Calculated properties

At the rev-vdW-DF2 level, monoclinic In₂Se₂S₃ in C2/m shows an orientationally averaged effective hole mass (harmonic average) of 0.354 m_0.